DFT results

formula	space group	system	theory	remark	result
Ge(110), with one H on each top Ge atom	-	etch step (*Ge)Ge(OH)3 + H2O(g) → *GeH + Ge(OH)4(g) (H2O breaking the last Ge-Ge back bond; once the site has reacted with 2 H2O), 1.36 nm² cell	r2SCAN+rVV10	may include the relief of strain in an etched pit; other bonds change too	change in the cell's outward dipole (after the step, with any gaseous product gone, from the surface before the step) -0.06 e Å
the reaction Al(CH3)2ClF* → Al(CH3)ClF* + CH3* on Al/Ru-terminated RuAl(110)	-	-	harmonic transition-state theory on optB88-vdW//rev-vdW-DF2	the same calculation in rev-vdW-DF2 missed its lab check on barriers; the barrier may be too low, as DFT didn't follow the whole path	log10 of the backward rate constant in s⁻¹ (300 °C, per site at unit coverages) 5.7
(Li, Sc)-codoped ZnO in the rocksalt structure (16.7% and 16.7% of cation sites, respectively)	-	0 GPa, Zn32Li8Sc8O48 quasirandom supercell, single configuration	r2SCAN+rVV10	-	volume per cation site 19.42 Å³
layered hexagonal (held flat) Al0.67Sc0.33N with Y on 16.7% of the cation sites	-	clamped to the wurtzite phase's (0001) plane at -1% biaxial strain, one quasi-random Al24Sc16Y8N48 cell	r2SCAN+rVV10	-	effective coordination number of Al 3.4; mean bond length of Al 1.870 Å; effective coordination number of Sc 4.3; mean bond length of Sc 2.076 Å; effective coordination number of Y 4.5; mean bond length of Y 2.207 Å
an O vacancy near the interface of amorphous HfO2 on amorphous SiO2	-	5.5 Å into the amorphous SiO2 from interface 1	TASK	one site in one model; shallow levels aren't counted	stable charge with the Fermi level at the VBM of amorphous HfO2 2 e; stable charge with the Fermi level at the CBM of amorphous HfO2 0.00 e
antipolar Pbca-Hf0.5Zr0.5O2 with 3.12% of the host cations replaced by strontium and 1.56% of the oxygen sites left vacant to compensate	-	εxx = εyy = +2% referred to the polar phase's (111) plane, this phase's own lowest-energy orientation, one SQS realization, Zr16Hf15SrO63	r2SCAN+rVV10	-	effective coordination number of Sr 6.6; mean bond length of Sr 2.489 Å; effective coordination number of Hf 6.6; mean bond length of Hf 2.140 Å; effective coordination number of Zr 6.6; mean bond length of Zr 2.159 Å
amorphous Nb2O5	-	one N2 molecule, at one cell's lowest site, centred 1.13 Å from the nearest atom of the undisturbed glass, closest contact N to O 2.66 Å	PBE0-D3(BJ) on r2SCAN+rVV10 geometries	not checked against measurements; a learned potential made the glass; bonds of the glass change; the energy may include a settling of the glass	solution energy (from the free gas, negative if bound) -0.74 eV
Ga-on-Si substitution near the Si3N4/polar GaN interfaces	-	Si3N4/GaN interface #1 (Ga-polar, (0001)), 2.6 Å on the amorphous Si3N4 side, bonded to 4 N	TASK	one site in one model; one charge is only metastable; the glass itself may hold the carrier; the defect moves or rebonds away from this site; the same calculation in HSE06 missed its lab check	transition level above valence band of GaN (0/-1) 0.36 eV
rhodium	Fm-3m	S randomly substituted for Rh, N_defects/N_sites = 2.9/100, static ions, directional average	PBEsol + Kubo-Greenwood	not fully relaxed	residual resistivity 12.4 μΩ cm; residual resistivity per defect concentration 4.3 μΩ cm per % of sites
Re solute at the Σ5(210)[001] STGB in bcc W	-	one solute per 0.90 nm² of boundary area	DFT (PBEsol)	only its sign in r2SCAN was checked against measurements	Rice-Wang change in the work of separation per solute atom (negative if embrittling) (solute left where the cleavage finds it) 0.20 eV
amorphous ternary oxide containing indium and zinc in a mole ratio of 1 to 2	-	O atom (bonded to 2 In and 2 Zn at 2.02 to 2.22 Å), pristine, quenched model 3	LAK on r2SCAN geometries	such values missed their lab check; a learned potential made the glass	quadrupole coupling C_Q of ¹⁷O 2.09 MHz
the reaction Cu(hfac)(vtms)* → Cu(hfac)* + vtms* on Al-terminated θ-CuAl2(001) precovered with 1.6 CH3CH(CH2)CH3 per nm²	-	1.83 nm² cell, hfac: hexafluoroacetylacetonate, vtms: vinyltrimethylsilane, SiC5H12	rev-vdW-DF2	this method missed its lab check on clean surfaces' barriers; the layer has a lower arrangement that the search missed; the barrier may be too high, as the path starts above the reactants' lowest state; the saddle has no imaginary mode on a rigid slab; the layer rearranges into a lower form than its reference; the clean surface's value is doubtful	energy of the transition state less that on the clean surface, both relative to the gas -0.28 eV
monoclinic gallium oxide	-	Se dopant on an O site, O site of threefold coordination bonded to two octahedrally coordinated Ga, +2 charge state, Se displaced off the lattice site	DFT (PBEsol)	-	distance from Se to O (the nearest O among the neighbors of Se and of its starting site) 1.87 Å; stretching force constant between Se and O (the nearest O among the neighbors of Se and of its starting site) 13.0 eV/Å²; distance from Se to Ga (the nearest Ga among the neighbors of Se and of its starting site) 2.36 Å; stretching force constant between Se and Ga (the nearest Ga among the neighbors of Se and of its starting site) 8.4 eV/Å²; distance from Se to Ga (the 2nd nearest Ga among the neighbors of Se and of its starting site) 2.43 Å; stretching force constant between Se and Ga (the 2nd nearest Ga among the neighbors of Se and of its starting site) 6.6 eV/Å²
diamond(111), with one H on each top C atom	-	etch step (*C)3CH + OH(g) → (*C)3C• + H2O(g) (OH• taking H), 0.88 nm² cell	ωB97M-V//r2SCAN+rVV10	not checked against measurements	reaction energy (from the separated reactants to the separated products) -0.71 eV; reaction energy (from the separated reactants to the adsorbed products, before desorption) -1.02 eV; desorption energy of the gaseous product 0.30 eV
amorphous multicomponent oxide with In, Ga and Zn cations in a mole ratio of 3:2:1	-	In atom (with a share of the trapped electrons; neighbours O at 2.13, 2.13 and 2.18 Å; nearest metal Zn at 3.04 Å; 1.7 Å from the defect) at an O vacancy (charge 0; the missing O was bonded to 2 In, 1 Ga and 1 Zn; nearest metals In at 1.7 Å, Ga at 1.8 Å, Zn at 2.2 Å, In at 2.4 Å and In at 3.4 Å)	r2SCAN ΔSCF	not checked against measurements; a learned potential made the glass	core-level In 3d binding-energy shift (relative to its element's mean in the defect-free film) -0.31 eV
amorphous multicomponent oxide with In, Ga and Zn cations in a mole ratio of 3:1:1	-	O atom (bonded to 3 In; 2.95 Å from the defect) at an O vacancy (charge 0; the missing O was bonded to 3 In; nearest metals In at 1.7 Å, In at 1.9 Å, In at 2.0 Å, In at 3.6 Å and Zn at 3.7 Å)	r2SCAN meta-GGA	such values missed their lab check; a learned potential made the glass	quadrupole coupling C_Q of ¹⁷O 3.50 MHz; field-gradient asymmetry η 0.34